DFT results

According to r2SCAN, Al,H-codoped polar orthorhombic HfO2 (Pca2₁) with Al on 6.25% of cation sites and H on 3.12% of anion sites (zero pressure, one Hf30Al2O62H2 SQS) (remark: not checked against measurements) has a direction-averaged optical permittivity of 4.66.
At the PBEsol level, Ga,Sc-codoped t-Hf0.5Zr0.5O2 (P42/nmc) with 3.12% Ga and 3.12% Sc on the cation sublattice and 1.56% of O sites vacant for charge compensation (zero pressure, one Hf15Zr15GaScO63 SQS) (remark: not checked against measurements; the tetragonal cell is distorted, and is tetragonal only on average) shows a direction-averaged optical permittivity of 5.30.
According to PBEsol, monoclinic (P21/c) HfO2 with Sc on 6.25% of cation sites and H on 3.12% of anion sites (zero pressure, one Hf30Sc2O62H2 SQS) (remark: not checked against measurements) has a direction-averaged optical permittivity of 4.95.
At the r2SCAN level, the P21/c monoclinic phase of ZrO2 with Si dopants on 3.12% of cation sites and Sn co-dopants on 3.12% (zero pressure, one Zr30SiSnO64 SQS) (remark: not checked against measurements) shows a direction-averaged optical permittivity of 4.77.
At the HSE06 level, tetragonal (P42/nmc) Hf0.5Zr0.5O2 with Al on 9.38% of the cation sites and V on 9.38% of the cation sites (stress-free, one quasi-random Hf13Zr13Al3V3O64 cell) (remark: not checked against measurements; the tetragonal cell is distorted, and is tetragonal only on average) shows a direction-averaged optical permittivity of 4.55.
At the r2SCAN level, Ba,Nb-codoped polar orthorhombic Hf0.5Zr0.5O2 (Pca2₁) with 6.25% Ba and 12.5% Nb on the cation sites (zero pressure, one Hf13Zr13Nb4Ba2O64 SQS) (remark: not checked against measurements) shows a direction-averaged optical permittivity of 5.06.
According to r2SCAN, Mg-doped monoclinic Hf0.25Zr0.75O2 (P21/c) with Mg on 3.12% of cation sites and charge-compensating vacancies on 1.56% of O sites (zero pressure, one Zr24Hf7MgO63 SQS) (remark: not checked against measurements) has a direction-averaged optical permittivity of 4.71.
According to HSE06, the P21/c monoclinic phase of HfO2 with Mg dopants on 3.12% of cation sites and W co-dopants on 3.12% (zero pressure, one Hf30MgWO64 SQS) (remark: not checked against measurements) has a direction-averaged optical permittivity of 4.30.
At the LDA level, P21/c monoclinic HfO2 in which N occupies 1.56% and H occupies 1.56% of the anion sites (Hf32O62NH supercell, zero stress) (remark: not checked against measurements) shows a direction-averaged optical permittivity of 5.04.
At the r²SCAN+rVV10 level, polar orthorhombic (Pca21) Hf0.5Zr0.5O2 with Tb on 18.8% of the cation sites and compensating vacancies on 4.69% of the O sites (stress-free, one quasi-random Hf13Zr13Tb6O61 cell) (remark: not checked against measurements; the polar phase is strongly distorted; a more distorted form of the stress-free polar phase is lower) shows a direction-averaged optical permittivity of 4.69.
At the LDA level, Pca2₁ Hf0.5Zr0.5O2 with 12.5% Ho on cation sites, compensated by vacancies on 3.12% of O sites (zero pressure, one Hf14Zr14Ho4O62 SQS) (remark: not checked against measurements) shows a direction-averaged optical permittivity of 5.16.
At the r2SCAN level, tetragonal HfO2:Sr,Ta (P42/nmc, 6.25% Sr and 12.5% Ta relative to all cations) (zero pressure, one Hf26Ta4Sr2O64 SQS) (remark: not checked against measurements; the tetragonal cell is distorted, and is tetragonal only on average) shows a direction-averaged optical permittivity of 4.81.
According to r²SCAN+rVV10, Pca2₁ Hf0.25Zr0.75O2 with 6.25% Ga on cation sites, compensated by vacancies on 1.56% of O sites (zero pressure, one Zr23Hf7Ga2O63 SQS) (remark: not checked against measurements) has a direction-averaged optical permittivity of 4.91.
According to r²SCAN+rVV10, Sr,W-codoped polar orthorhombic HfO2 (Pca2₁) with 6.25% Sr and 6.25% W on the cation sites (zero pressure, one Hf28Sr2W2O64 SQS) (remark: not checked against measurements) has a direction-averaged optical permittivity of 4.83.
At the PBEsol level, t-phase ZrO2 (P42/nmc) with 12.5% Sc (cation-site basis) and 3.12% compensating O vacancies (O-site basis) (polar-phase (111) in-plane lattice, ε∥ = +2%, this phase in its lowest-energy epitaxial orientation, single quasirandom Zr28Sc4O62 supercell) (remark: not checked against measurements; the tetragonal cell is distorted, and is tetragonal only on average) shows a direction-averaged optical permittivity of 5.39.
At the HSE06 level, La,Y-codoped t-Hf0.5Zr0.5O2 (P42/nmc) with 6.25% La and 6.25% Y on the cation sublattice and 3.12% of O sites vacant for charge compensation (zero pressure, one Hf14Zr14La2Y2O62 SQS) (remark: not checked against measurements; the tetragonal cell is distorted, and is tetragonal only on average) shows a direction-averaged optical permittivity of 4.49.
At the r2SCAN level, monoclinic P21/c Hf0.75Zr0.25O2 doped with 3.12% Ti on the cation sites (zero pressure, one Hf23Zr8TiO64 SQS) (remark: not checked against measurements) shows a direction-averaged optical permittivity of 4.69.
At the LDA level, S-substituted polar orthorhombic Hf0.5Zr0.5O2 (Pca2_1) with S on 1.56% of the anion sites (zero pressure, one Hf16Zr16O63S SQS) (remark: not checked against measurements) shows a direction-averaged optical permittivity of 5.45.
At the r²SCAN+rVV10 level, polar orthorhombic (Pca21) HfO2 with La on 6.25% of the cation sites and V on 6.25% of the cation sites (stress-free, one quasi-random Hf28La2V2O64 cell) (remark: not checked against measurements) shows a direction-averaged optical permittivity of 4.93.
According to PBEsol, tetragonal Hf0.5Zr0.5O2:Ge,Ce (P42/nmc, 3.12% Ge and 3.12% Ce relative to all cations) (zero pressure, one Hf15Zr15GeCeO64 SQS) (remark: not checked against measurements) has a direction-averaged optical permittivity of 5.45.
At the PBEsol level, Ga,P-codoped polar orthorhombic Hf0.5Zr0.5O2 (Pca2₁) with 3.12% Ga and 3.12% P on the cation sites (zero pressure, one Hf15Zr15GaPO64 SQS) (remark: not checked against measurements) shows a direction-averaged optical permittivity of 5.23.
At the PBEsol level, polar orthorhombic (Pca21) HfO2 with Y on 6.25% of the cation sites and Mo on 3.12% of the cation sites (stress-free, one quasi-random Hf29Y2MoO64 cell) (remark: not checked against measurements) shows a direction-averaged optical permittivity of 5.26.
At the HSE06 level, Li-doped monoclinic HfO2 (P21/c) with Li on 6.25% of cation sites and charge-compensating vacancies on 4.69% of O sites (zero pressure, one Hf30Li2O61 SQS) (remark: not checked against measurements) shows a direction-averaged optical permittivity of 4.10.
At the r²SCAN+rVV10 level, the P21/c monoclinic phase of Hf0.5Zr0.5O2 with Ba dopants on 6.25% of cation sites and W co-dopants on 6.25% (zero pressure, one Hf14Zr14Ba2W2O64 SQS) (remark: not checked against measurements) shows a direction-averaged optical permittivity of 4.75.
At the PBEsol level, tetragonal (P42/nmc) Hf0.5Zr0.5O2 with Sr on 3.12% of the cation sites, compensating vacancies on 1.56% of the O sites and uncompensated vacancies on 1.56% of the O sites (stress-free, one quasi-random Zr16Hf15SrO62 cell) (remark: not checked against measurements; the tetragonal cell is distorted, and is tetragonal only on average) shows a direction-averaged optical permittivity of 5.58.
According to HSE06, tetragonal ZrO2:Ge,Ce (P42/nmc, 3.12% Ge and 3.12% Ce relative to all cations) (zero pressure, one Zr30GeCeO64 SQS) (remark: not checked against measurements) has a direction-averaged optical permittivity of 4.75.